Computed values

PBEsol with HSE06's edges run on monoclinic ordered CaGe0.75Si0.25 (Pm), partner: GaN(10-10), face: (2 1 0) finished: electron Schottky barrier ΦBn at the interface with GaN(10−10) from PBEsol using HSE06 band edges = 1.26 eV, ΦBp on GaN(10−10) (PBEsol, HSE06 band edges) = 1.93 eV